Simulation summary

Within r2SCAN, TiSi2 (Strukturbericht C54), (113) twin boundary, Ag on Ti site (preferred site, 1 solute/0.72 nm², shortest axis a and longest c) is found to have a shortest Ag-Si distance from the solute of 2.55 Å, a shortest Ag-Ti distance from the solute of 3.12 Å, a Bader charge of the Ag solute of -0.38 e and a Voronoi volume of the Ag solute of 16.3 Å³.